Crystal  Theory  Remark  Result
melt-quenched amorphous HfLuOxNy (Hf:Lu = 60:40, O:N = 50:50)  r2SCAN+rVV10  a learned potential made the glass  specific heat capacity in the harmonic approximation at 500 K 0.276 kJ/(kg K); specific heat capacity in the harmonic approximation at 600 K 0.284 kJ/(kg K)
melt-quenched amorphous P5S27Se68  r2SCAN+rVV10  a learned potential made the glass  specific heat capacity in the harmonic approximation at 100 K 0.255 kJ/(kg K); specific heat capacity in the harmonic approximation at 150 K 0.305 kJ/(kg K); specific heat capacity in the harmonic approximation at 200 K 0.334 kJ/(kg K); specific heat capacity in the harmonic approximation at 250 K 0.351 kJ/(kg K); specific heat capacity in the harmonic approximation at room temperature 0.361 kJ/(kg K); specific heat capacity in the harmonic approximation at 400 K 0.373 kJ/(kg K)